Computed values

PBEsol on HSE06 geometries run on monoclinic HfO2 (P21/c), Ca on Hf's site next to S on O's site, charge +1, spin 1/2, on the O site with 3 Hf at a mean 2.08 Å, about C1 symmetry, nucleus: O with 3 Hf at 2.04 to 2.13 Å, 2.62 Å from the atom with the most spin (remark: this charge is never the stable one) finished: isotropic ¹⁷O hyperfine coupling a = -8.60 MHz, axial ¹⁷O hyperfine coupling b (A∥ = a + 2b) = -6.22 MHz, quadrupole coupling eQVzz/h of ¹⁷O = 0.77 MHz, net spin on the atom (in its Voronoi cell) = 0.042 electrons
r2SCAN on HSE06 geometries run on rock-salt magnesium monoxide, lithium–boron complex (Li_Mg–B_Mg), charge -1, spin 1/2, about Cs symmetry, nucleus: O with 1 B at 1.58 Å and 5 Mg at 2.08 to 2.36 Å, 1.58 Å from the atom with the most spin (remark: in a test radical the isotropic part was over 25% off the all-electron value) finished: isotropic ¹⁷O hyperfine coupling a = -74.1 MHz, axial ¹⁷O hyperfine coupling b (A∥ = a + 2b) = -5.50 MHz